Computed values

* Cu at the Ir Σ3 (112)[1-10] symmetric tilt GB (fcc), one impurity atom per 0.72 nm²: r2SCAN meta-GGA (remark: this method missed its lab check) segregation energy at the most stable site, relative to a substitutional site in bulk Ir (negative = favorable segregation) -0.22 eV
* the reaction CH3CH* → CH3* + CH* on Si-terminated C49-TiSi2(021) (axes a < c < b): harmonic transition-state theory on r²SCAN+rVV10//rev-vdW-DF2 (remark: the same calculation in rev-vdW-DF2 missed its lab check on barriers) base-10 logarithm of the forward reaction rate constant in s⁻¹ at 200 °C -5.5, base-10 logarithm of the forward reaction rate constant in s⁻¹ at 300 °C -2.2, base-10 logarithm of the forward reaction rate constant in s⁻¹ at 400 °C 0.2, log10 of the site-normalized backward rate constant in s⁻¹ at unit coverages, 300 °C -12.2
* the aqueous equilibrium [HfF4(OH)2]²⁻ + HF ⇌ [HfF5(OH)]²⁻ + H2O: ωB97M-V/SMD//B3LYP-D4 with 12 explicit outer waters plus a DLPNO-CCSD(T) correction found without them (remark: not checked against measurements, and ωB97M-V/SMD's mean absolute error on binding constants is 1.8 log units) log K at 25 °C 7.6
* non-crystalline Al2O3 with 7.2 surface OH groups per square nanometer, MoO2Cl2 adsorbed on a full inhibitor layer of aniline (bound by aniline + OH* → C6H6N* + H2O; 4.5 per nm²), 1.11 nm² of surface per supercell: optB88-vdW//r²SCAN+rVV10 (remark: not checked against measurements; one patch of a glass that a learned potential made; the slab has a lower form) energy of molecular adsorption, with negative values meaning bound -0.39 eV
* aqueous cleavage of the Ge-Si bond of Ge(OSiH3)2(SiH3)-SiH3 (a cluster model of SiGe under its native oxide) by water, +3 explicit H2O, pure H2O, direct, no adduct: PBE0-D3(BJ)/SMD//B3LYP-D4 (remark: this method missed its lab check; the change with temperature is unreliable; ωB97M-V's barriers for Ge and SiGe are far above those from measured etch rates) log10 of the per-bond transition state theory rate in s⁻¹ at 80 °C in pure H2O -10.9, log10 of the per-bond transition state theory rate in s⁻¹ at 160 °C in pure H2O -8.2
* SiH2Cl2 + BH3 → SiH3Cl + BH2Cl (gas-phase ligand exchange): transition-state theory with Eckart tunneling on r²SCAN-D4//ωB97X-D3(BJ) (remark: not checked against measurements) log10 of the bimolecular rate constant in cm³/(molecule·s) at 100 °C (high-pressure limit) -17.8, log10 of the bimolecular rate constant in cm³/(molecule·s) at 200 °C (high-pressure limit) -16.9, log10 of the bimolecular rate constant in cm³/(molecule·s) at 300 °C (high-pressure limit) -16.2, log10 of the bimolecular rate constant in cm³/(molecule·s) at 400 °C (high-pressure limit) -15.8
* splitting of chemisorbed SiFI into adsorbed SiI and a fluorine adatom on Si-terminated MoSi2(112) with the tetragonal structure: rev-vdW-DF2 (remark: this method missed its lab check; the surface itself rearranges; no saddle was found on the path) energy of the highest point on the proposed path relative to the adsorbed reactant 0.70 eV
* fluorinated wurtzite ZnO(0001) (5.6 bridging F/nm²) after adsorption of 7.4 HF/nm², periodic surface cell, 1.08 nm² in area: r²SCAN+rVV10 (remark: a rebuilt layer, which a real surface needn't reach; the polar slab has an unscreened field) Q_Bader (mean, before modification) of surface Zn that ends up bonded to 1 added F 1.32 e, mean atoms-in-molecules (AIM) Bader charge after the modification for surface Zn having 1 added F in its coordination shell 1.35 e, avg. length of intact Zn–F/Zn–O back bonds, before modification, surface Zn binding 1 added F 2.028 Å, average intact back-bond distance to F and O on the modified surface, for surface Zn coordinated by 1 added F 2.012 Å
* MnP-type NiSi(010) / N-terminated rock-salt TiN(111) (7 atomic planes) / MnP-type NiSi(010) junction, stacking sequence from the bottom, 4:15:4 surface-cell match, coherency strain at most 3.7%, relative azimuthal rotation of close-packed rows between neighbours 5° then 5°: r2SCAN meta-GGA (remark: an idealized interface) interface distance d_int between TiN and the top NiSi 1.59 Å, shortest N-Si distance across the top TiN/NiSi interface 1.72 Å, shortest N-Ni distance across the top TiN/NiSi interface 1.84 Å, shortest Ti-Si distance across the top TiN/NiSi interface 2.79 Å, shortest Ti-Ni distance across the top TiN/NiSi interface 2.70 Å
* hydroxylated (101) surface of α-cristobalite SiO2, 4.9 OH nm⁻², all single silanols, reaction O-Hf(NEtMe)3* + MeNH2 → O-Hf(NHMe)(NEtMe)2* + HNEtMe (co-reactant's ligand exchange; following O-H* + Hf(NEtMe)4 → O-Hf(NEtMe)3* + HNEtMe; the grafted Hf is bonded to one O and one OH of the surface), slab model with a 1.63 nm² lateral cell: ωB97M-V//r²SCAN+rVV10 (remark: not checked against measurements) adsorption energy prior to reaction, negative for binding -0.74 eV, reaction energy from separated reactants to separated products, best site found -0.07 eV
* bare, unpassivated (110) NiAl, surface Al atom (bonded to 6 Ni and 2 Al, and to F of the adsorbate; 0.3 Å above the adsorbate-free surface's top heavy atom) beside reacted hexafluorobutadiene (split into 2 × F (on Al) and C4F4 (on Al and Ni)), θ = 1.08 nm⁻²: PBEsol ΔSCF on r²SCAN+rVV10 geometries (remark: its lab check passed, but had no case like this; its calibration, in a metal, may not carry over; other products may be lower) aluminum 2p3/2 electron binding energy below the Fermi level after calibration against a single experimental peak 72.62 eV
* the gas-phase dissociative electron attachment e⁻ + SnMe3(GeH3) → SnMe3 + GeH3⁻: B2GP-PLYP-D3(BJ)//ωB97X-D3(BJ) (remark: not checked against measurements) 0 K thermochemical limit for the reaction 1.35 eV
* GaN (P63mc) with Si on 6.25% of the N sites (2.7×10²¹ cm⁻³), periodic array of neutral dopants, at the undoped r2SCAN lattice, no spin-orbit coupling: r2SCAN meta-GGA (remark: not checked against measurements; the valence band edge is ill-defined) calculated mean energy of the lowest majority-spin impurity band in the gap (above the valence band edge) 0.79 eV, calculated bottom of the lowest majority-spin impurity band in the gap (above the valence band edge) 0.46 eV, calculated top of the lowest majority-spin impurity band in the gap (above the valence band edge) 1.76 eV, fractional occupation of the lowest-energy majority-spin impurity band in the gap 97 %, share on Si of the lowest majority-spin impurity band in the gap 23 %, share on Si's neighbors of the lowest majority-spin impurity band in the gap 28 %
* pristine monoclinic HfO2(-111), etch step PF3(g) → F (on 1 Hf) + PF2 (on 2 Hf and 1 O) (PF3 breaking its P-F bond), periodic surface cell, 1.31 nm² in area: HSE06-D3(BJ)//r²SCAN+rVV10 (remark: not checked against measurements; the path starts from an adduct) pre-reaction adsorption energy, negative for a bound state -1.38 eV
* Si(110) covered with hydrogen except at the reacting site, band of the Si-H stretch of SiH bonded to two Cl and Si (one mode per cell) at the reacting site after the step SiHCl3(g) → SiHCl2* + Cl* (at two bonded surface atoms (bare Si and bare Si)), computational cell 1.3 nm² in area: rev-vdW-DF2 (remark: not checked against measurements; the product may have lower forms) infrared band strength per cell for out-of-plane polarisation 0.0 km/mol
* LiTi3S6 (P-3m1): r2SCAN meta-GGA (remark: without dispersion, so weakly bound layers or chains may lie too far apart) lattice parameter a 3.430 Å, unit cell dimension c 18.066 Å